* monoclinic NiS₃ (space group P2₁): DFT (PBE) volume per atom 23.9 A^3/atom